DFT results

aqueous [Cu(C10H12N2O8)(OH)]³⁻, distorted octahedral, doublet, ligand bound by 2 amine N and 3 carboxyl O; ligand, in any protonation state: ethylenediaminetetraacetate by B3LYP-D4/C-PCM with no outer waters → shortest Cu–O(carboxyl) bond length 2.038 angstrom, longest Cu–O coordination bond length to a carboxyl donor atom 2.411 angstrom, minimum Cu–N(amine) bond distance 2.100 angstrom, longest ligand Cu–N(amino) bond distance 2.427 angstrom, bond distance between copper and the hydroxyl oxygen 1.934 angstrom